Simulation summary

ordered PbGe0.5Sn0.5 in P3m1; revPBE; volume per atom 38 A^3/atom